Calculated properties

Task: estimate the DFT (PBEsol) result for IrTiO3 in #161.
Answer: DOS within ~0.2 eV of EF 0.751 states/eV per atom, degree of spin polarisation around EF 35.49 % and maximum local spin moment 0.421 Bohr magnetons

Task: estimate the PET-OMat-S (machine-learned potential) result for AuAg2S2 in C2/m (remark: doubtful: it relaxed to a cell whose proportions differ from the given one's by over 8%; without LO-TO splitting).
Answer: maximum zone-center phonon frequency (no LO-TO splitting) 325 cm⁻¹

Task: estimate the r2SCAN meta-GGA result for Pd5V in #65 ((100) plane strained biaxially by -0.8%).
Answer: DOS within ~0.2 eV of EF 0.993 states/eV per atom, degree of spin polarisation around EF 49.01 %, maximum local spin moment 1.573 Bohr magnetons, energy relative to the unstrained structure 1.076 meV atom⁻¹ and half-trace of the in-plane stress tensor (compression negative) -1.546 GPa

Q: What does BLYP give for Na3Ba3Sb2Bi in #189?
A: The atomic volume is 38 A^3/atom.